| Compound | Symmetry | Theory | Remark | Energy of mixing from TiAl3 and NbAl3 in the I4/mmm structure [meV/atom] |
|---|---|---|---|---|
| Ti2NbAl9 | Fmmm | DFT (LDA) | doubtful: it includes the strain energy of another functional's geometry | -1.301 |